Within r2SCAN+U shifted to the HSE06 gap, Li3Cr2TiO6 (P-1) is found to have a calculated absorption onset relative to the band gap of 0.23 eV, a photon energy at which the direct absorption coefficient reaches 10 μm⁻¹ of 3.20 eV, a 589 nm absorption coefficient due to k-conserving transitions of 0.00 per μm and a η_max of an ideal 0.5 μm thick solar cell (direct transitions only) of 12.0 %.

Within r2SCAN+U shifted to the HSE06 gap, Ba3MnTa4O15 (P4/mbm) is found to have a calculated absorption onset relative to the band gap of 1.15 eV, a photon energy at which the direct absorption coefficient reaches 10 μm⁻¹ of 3.42 eV, a 589 nm absorption coefficient due to k-conserving transitions of 0.00 per μm and a η_max of an ideal 0.5 μm thick solar cell (direct transitions only) of 3.0 %.

Na5AuAs2 (R-3m) was studied in r2SCAN shifted to the HSE06 gap, where its calculated absorption onset relative to the band gap equals 0.65 eV, its photon energy at which the direct absorption coefficient reaches 10 μm⁻¹ equals 1.99 eV and its η_max of an ideal 0.5 μm thick solar cell (direct transitions only) equals 15.3 %.

Within r2SCAN+rVV10 shifted to the HSE06 gap, Cs2WSe4 (Pnma) is found to have a calculated absorption onset relative to the band gap of 0.13 eV, a photon energy at which the direct absorption coefficient reaches 10 μm⁻¹ of 2.58 eV, a 589 nm absorption coefficient due to k-conserving transitions of 0.00 per μm and a η_max of an ideal 0.5 μm thick solar cell (direct transitions only) of 14.4 %.

Within r2SCAN+rVV10 shifted to the HSE06 gap, LiTlSnTe2 (C2/m) is found to have a calculated absorption onset relative to the band gap of 0.53 eV, a photon energy at which the direct absorption coefficient reaches 10 μm⁻¹ of 1.87 eV, a 589 nm absorption coefficient due to k-conserving transitions of 22 per μm and a η_max of an ideal 0.5 μm thick solar cell (direct transitions only) of 16.5 %.

Sr4MnN4 (P-1) was studied in r2SCAN shifted to the HSE06 gap, where its calculated absorption onset relative to the band gap equals 0.23 eV, its photon energy at which the direct absorption coefficient reaches 10 μm⁻¹ equals 1.08 eV, its 589 nm absorption coefficient due to k-conserving transitions equals 17 per μm and its η_max of an ideal 0.5 μm thick solar cell (direct transitions only) equals 18.4 %.

Within r2SCAN shifted to the HSE06 gap, YAgCr2O8 (I-4m2) is found to have a calculated absorption onset relative to the band gap of 0.42 eV, a photon energy at which the direct absorption coefficient reaches 10 μm⁻¹ of 3.11 eV, a 589 nm absorption coefficient due to k-conserving transitions of 0.00 per μm and a η_max of an ideal 0.5 μm thick solar cell (direct transitions only) of 7.2 %.

Within r2SCAN+rVV10 shifted to the HSE06 gap, PbGa2Br4 (Cmmm) is found to have a calculated absorption onset relative to the band gap of 0.17 eV, a photon energy at which the direct absorption coefficient reaches 10 μm⁻¹ of 3.24 eV, a 589 nm absorption coefficient due to k-conserving transitions of 1.5 per μm and a η_max of an ideal 0.5 μm thick solar cell (direct transitions only) of 20.0 %.

Within r2SCAN+U+rVV10 shifted to the HSE06 gap, LiWCl6 (P1) is found to have a calculated absorption onset relative to the band gap of 0.12 eV, a photon energy at which the direct absorption coefficient reaches 10 μm⁻¹ of 2.57 eV, a 589 nm absorption coefficient due to k-conserving transitions of 0.92 per μm and a η_max of an ideal 0.5 μm thick solar cell (direct transitions only) of 21.2 %.

Within r2SCAN+rVV10 shifted to the HSE06 gap, Tl2GaBr3 (Immm) is found to have a calculated absorption onset relative to the band gap of 0.11 eV, a photon energy at which the direct absorption coefficient reaches 10 μm⁻¹ of 3.45 eV, a 589 nm absorption coefficient due to k-conserving transitions of 0.00 per μm and a η_max of an ideal 0.5 μm thick solar cell (direct transitions only) of 12.9 %.

Cs2NaScP2 (Ibam) was studied in r2SCAN+rVV10 shifted to the HSE06 gap, where its calculated absorption onset relative to the band gap equals 0.42 eV, its photon energy at which the direct absorption coefficient reaches 10 μm⁻¹ equals 2.62 eV, its 589 nm absorption coefficient due to k-conserving transitions equals 0.00 per μm and its η_max of an ideal 0.5 μm thick solar cell (direct transitions only) equals 12.4 %.

C16H10BrFO (P-1) was studied in r2SCAN+rVV10 shifted to the HSE06 gap, where its calculated absorption onset relative to the band gap equals 0.02 eV, its photon energy at which the direct absorption coefficient reaches 10 μm⁻¹ equals 3.03 eV, its 589 nm absorption coefficient due to k-conserving transitions equals 0.00 per μm and its η_max of an ideal 0.5 μm thick solar cell (direct transitions only) equals 4.2 %.

Within r2SCAN+rVV10 shifted to the HSE06 gap, Rb2Se3 (Cmc2_1) is found to have a calculated absorption onset relative to the band gap of 0.13 eV, a photon energy at which the direct absorption coefficient reaches 10 μm⁻¹ of 2.13 eV, a 589 nm absorption coefficient due to k-conserving transitions of 9.7 per μm and a η_max of an ideal 0.5 μm thick solar cell (direct transitions only) of 26.0 %.

Within r2SCAN shifted to the HSE06 gap, Be2Si2As3P (C2) is found to have a calculated absorption onset relative to the band gap of 1.32 eV, a photon energy at which the direct absorption coefficient reaches 10 μm⁻¹ of 3.51 eV, a 589 nm absorption coefficient due to k-conserving transitions of 0.023 per μm and a η_max of an ideal 0.5 μm thick solar cell (direct transitions only) of 3.5 %.

cesium germanium triiodide (R3m) was studied in r2SCAN+rVV10 shifted to the HSE06 gap, where its calculated absorption onset relative to the band gap equals 0.11 eV, its photon energy at which the direct absorption coefficient reaches 10 μm⁻¹ equals 2.00 eV, its 589 nm absorption coefficient due to k-conserving transitions equals 13 per μm and its η_max of an ideal 0.5 μm thick solar cell (direct transitions only) equals 29.3 %.

Within r2SCAN+rVV10 shifted to the HSE06 gap, Ba4SbAsBr2 (P2/m) is found to have a calculated absorption onset relative to the band gap of 0.15 eV, a photon energy at which the direct absorption coefficient reaches 10 μm⁻¹ of 2.15 eV, a 589 nm absorption coefficient due to k-conserving transitions of 9.6 per μm and a η_max of an ideal 0.5 μm thick solar cell (direct transitions only) of 29.0 %.

Within r2SCAN+U+rVV10 shifted to the HSE06 gap, NaCa2MnCl8 (P2/m) is found to have a calculated absorption onset relative to the band gap of 0.14 eV, a photon energy at which the direct absorption coefficient reaches 10 μm⁻¹ of 4.59 eV, a 589 nm absorption coefficient due to k-conserving transitions of 0.00 per μm and a η_max of an ideal 0.5 μm thick solar cell (direct transitions only) of 15.8 %.

ThSe2Br2 (C2/m) was studied in r2SCAN+rVV10 shifted to the HSE06 gap, where its calculated absorption onset relative to the band gap equals 0.51 eV, its photon energy at which the direct absorption coefficient reaches 10 μm⁻¹ equals 4.05 eV, its 589 nm absorption coefficient due to k-conserving transitions equals 0.00 per μm and its η_max of an ideal 0.5 μm thick solar cell (direct transitions only) equals 8.0 %.

Within r2SCAN+U shifted to the HSE06 gap, CdMn2SnO6 (R3) is found to have a calculated absorption onset relative to the band gap of 0.23 eV, a photon energy at which the direct absorption coefficient reaches 10 μm⁻¹ of 1.94 eV, a 589 nm absorption coefficient due to k-conserving transitions of 28 per μm and a η_max of an ideal 0.5 μm thick solar cell (direct transitions only) of 22.1 %.

K2CaCd2S4 (C2/m) was studied in r2SCAN+rVV10 shifted to the HSE06 gap, where its calculated absorption onset relative to the band gap equals 0.27 eV, its photon energy at which the direct absorption coefficient reaches 10 μm⁻¹ equals 4.12 eV, its 589 nm absorption coefficient due to k-conserving transitions equals 0.00 per μm and its η_max of an ideal 0.5 μm thick solar cell (direct transitions only) equals 5.8 %.

Within r2SCAN+rVV10 shifted to the HSE06 gap, Rb4Au2BiSb (Amm2) is found to have a calculated absorption onset relative to the band gap of 0.32 eV, a photon energy at which the direct absorption coefficient reaches 10 μm⁻¹ of 2.24 eV, a 589 nm absorption coefficient due to k-conserving transitions of 1.9 per μm and a η_max of an ideal 0.5 μm thick solar cell (direct transitions only) of 22.1 %.

AgMg2PuO6 (R3) was studied in r2SCAN shifted to the HSE06 gap, where its calculated absorption onset relative to the band gap equals 0.22 eV, its photon energy at which the direct absorption coefficient reaches 10 μm⁻¹ equals 2.09 eV, its 589 nm absorption coefficient due to k-conserving transitions equals 14 per μm and its η_max of an ideal 0.5 μm thick solar cell (direct transitions only) equals 19.4 %.

CuCrTiS4 (P2) was studied in r2SCAN shifted to the HSE06 gap, where its calculated absorption onset relative to the band gap equals 0.13 eV, its photon energy at which the direct absorption coefficient reaches 10 μm⁻¹ equals 1.49 eV, its 589 nm absorption coefficient due to k-conserving transitions equals 39 per μm and its η_max of an ideal 0.5 μm thick solar cell (direct transitions only) equals 28.1 %.

K2CaNpSe4 (P2/m) was studied in r2SCAN+rVV10 shifted to the HSE06 gap, where its calculated absorption onset relative to the band gap equals 0.36 eV, its photon energy at which the direct absorption coefficient reaches 10 μm⁻¹ equals 2.87 eV, its 589 nm absorption coefficient due to k-conserving transitions equals 0.00 per μm and its η_max of an ideal 0.5 μm thick solar cell (direct transitions only) equals 13.9 %.